At the r²SCAN level, trigonal Ca1 O6 Sn1 W1 [P3̄1c] shows a F_vib including zero-point energy at 50 K of 68 meV atom⁻¹, a F_vib including zero-point energy at 100 K of 66 meV atom⁻¹, a F_vib including zero-point energy at 200 K of 56 meV atom⁻¹, a F_vib including zero-point energy at 298 K of 39 meV atom⁻¹, a F_vib including zero-point energy at 600 K of -48 meV atom⁻¹ and a F_vib including zero-point energy at 1000 K of -219 meV atom⁻¹.

According to r2SCAN+U, monoclinic Ag3 Cr1 F7 [Cm] has a F_vib including zero-point energy at 50 K of 41 meV atom⁻¹, a F_vib including zero-point energy at 100 K of 37 meV atom⁻¹, a F_vib including zero-point energy at 200 K of 19 meV atom⁻¹, a F_vib including zero-point energy at 298 K of -9 meV atom⁻¹, a F_vib including zero-point energy at 600 K of -135 meV atom⁻¹ and a F_vib including zero-point energy at 1000 K of -359 meV atom⁻¹.

At the r2SCAN+U level, dwornikite (NiSO₄·H₂O) shows a F_vib including zero-point energy at 50 K of 142 meV atom⁻¹, a F_vib including zero-point energy at 100 K of 141 meV atom⁻¹, a F_vib including zero-point energy at 200 K of 135 meV atom⁻¹, a F_vib including zero-point energy at 298 K of 124 meV atom⁻¹, a F_vib including zero-point energy at 600 K of 62 meV atom⁻¹ and a F_vib including zero-point energy at 1000 K of -66 meV atom⁻¹.

According to r²SCAN, monoclinic Ba1 Bi1 F7 Mg1 [P2₁/c] has a F_vib including zero-point energy at 50 K of 43 meV atom⁻¹, a F_vib including zero-point energy at 100 K of 40 meV atom⁻¹, a F_vib including zero-point energy at 200 K of 24 meV atom⁻¹, a F_vib including zero-point energy at 298 K of -1 meV atom⁻¹, a F_vib including zero-point energy at 600 K of -119 meV atom⁻¹ and a F_vib including zero-point energy at 1000 K of -333 meV atom⁻¹.

At the r2SCAN+rVV10 level, monoclinic Cl1 In1 O3 Te1 [P2₁/c] shows a F_vib including zero-point energy at 50 K of 55 meV atom⁻¹, a F_vib including zero-point energy at 100 K of 53 meV atom⁻¹, a F_vib including zero-point energy at 200 K of 39 meV atom⁻¹, a F_vib including zero-point energy at 298 K of 18 meV atom⁻¹, a F_vib including zero-point energy at 600 K of -87 meV atom⁻¹ and a F_vib including zero-point energy at 1000 K of -282 meV atom⁻¹.

At the r2SCAN+U level, MgMn5O8 [I-4m2] shows a F_vib including zero-point energy at 50 K of 69 meV atom⁻¹, a F_vib including zero-point energy at 100 K of 68 meV atom⁻¹, a F_vib including zero-point energy at 200 K of 60 meV atom⁻¹, a F_vib including zero-point energy at 298 K of 46 meV atom⁻¹, a F_vib including zero-point energy at 600 K of -33 meV atom⁻¹ and a F_vib including zero-point energy at 1000 K of -194 meV atom⁻¹.

At the r²SCAN level, orthorhombic Au3 K3 O2 Rb4 [Immm] shows a F_vib including zero-point energy at 50 K of 15 meV atom⁻¹, a F_vib including zero-point energy at 100 K of 3 meV atom⁻¹, a F_vib including zero-point energy at 200 K of -34 meV atom⁻¹, a F_vib including zero-point energy at 298 K of -83 meV atom⁻¹, a F_vib including zero-point energy at 600 K of -277 meV atom⁻¹ and a F_vib including zero-point energy at 1000 K of -594 meV atom⁻¹.

According to r2SCAN+rVV10, trigonal Ge1 Se2 Zn1 [P3m1] has a F_vib including zero-point energy at 50 K of 24 meV atom⁻¹, a F_vib including zero-point energy at 100 K of 19 meV atom⁻¹, a F_vib including zero-point energy at 200 K of -5 meV atom⁻¹, a F_vib including zero-point energy at 298 K of -40 meV atom⁻¹, a F_vib including zero-point energy at 600 K of -192 meV atom⁻¹ and a F_vib including zero-point energy at 1000 K of -452 meV atom⁻¹.